{"compound": "B19 TiAu", "space_group": "Pmma", "system": "(100) surface, 4.6 Å film", "method": "HSE12s", "remark": "doubtful: the cells may be in different spin or electronic states, so their differences needn't come from the stated change", "work function Φ [eV]": 4.07}
{"compound": "Mg2ZnSi", "system": "(010) film, about 8 Å thick (on the ordered crystal's own axes)", "method": "BEEF-vdW", "work function Φ [eV]": 4.22}
{"compound": "Pd6Ag5Bi", "space_group": "No. 65", "system": "(010) facet, 18.7 Å thin film", "method": "HSE06 hybrid DFT", "work function Φ [eV]": 4.52}
{"compound": "Sc2Pt2Ga3Al", "space_group": "No. 8", "system": "(010) facet, 8.4 Å thin film", "method": "r2SCAN+SOC", "work function Φ [eV]": 4.44}
{"compound": "ZrB2", "system": "(10-11) film, ~13 Å thick, outermost Zr replaced by Ti", "method": "v2-sregTM", "work function Φ [eV]": 4.73}
{"compound": "VPdS2", "space_group": "No. 187", "system": "(11-20) facet, 4.6 Å thin film", "method": "DFT-LDA", "work function Φ [eV]": 4.94}
{"compound": "NbCr", "space_group": "Pm-3m", "system": "(110) surface, 6.5 Å film", "method": "GGA-PBEsol", "work function Φ [eV]": 4.65}
{"compound": "Nb2ZnAl3", "space_group": "P63/mmc", "system": "(10-10) surface, 4.4 Å film", "method": "r2SCAN meta-GGA", "work function Φ [eV]": 4.36}
{"compound": "Hf4VN4", "space_group": "No. 87", "system": "(110) facet, 4.9 Å thin film", "method": "GGA-PBEsol", "work function Φ [eV]": 3.05}
{"compound": "IrCo4Ag3", "space_group": "P3m1", "system": "(11-20) surface, 4.0 Å film", "method": "HSE06 hybrid DFT", "work function Φ [eV]": 4.20}
{"compound": "Sc3ZnGa3Ge2", "space_group": "No. 189", "system": "(10-10) facet, 5.9 Å thin film", "method": "r2SCAN+D3(BJ)", "work function Φ [eV]": 3.36}
{"compound": "V3C", "space_group": "No. 59", "system": "(100) facet, 6.2 Å thin film", "method": "r2SCAN+D3(BJ)", "work function Φ [eV]": 4.50}
{"compound": "TaGeTe4", "space_group": "No. 36", "system": "sheet, layer number N = 1", "method": "DFT-LDA", "work function Φ [eV]": 4.56}
{"compound": "La3CSb", "space_group": "No. 194", "system": "(10-10) facet, 12.1 Å thin film", "method": "r2SCAN+SOC", "work function Φ [eV]": 2.99}
{"compound": "VInF3", "space_group": "C2/m", "system": "(110) surface, 11.1 Å film", "method": "r2SCAN meta-GGA", "work function Φ [eV]": 4.04}
{"compound": "Ru3CoNiAl5", "space_group": "No. 99", "system": "(110) facet, 6.3 Å thin film", "method": "DFT-LDA", "work function Φ [eV]": 4.90}